1. NaLi<sub>5</sub>Cl<sub>4</sub>Br<sub>2</sub> (C2/m): WC (remark: doubtful: it includes the strain energy of another functional's geometry) energy of mixing from Li3Cl2Br and Na3Cl2Br in the Immm structure 10.64 meV/atom
2. Na<sub>3</sub>Li<sub>3</sub>Cl<sub>4</sub>Br<sub>2</sub> (C2/m): PET-MAD-S 1.6 (machine-learned potential) (remark: doubtful: the cell and its end members may not have kept one structure) energy of mixing from Li3Cl2Br and Na3Cl2Br in the Immm structure 15.93 meV/atom